GaAl₂NAs₂ (No. 44) by DFT (PBEsol) -> bulk modulus K 91 GPa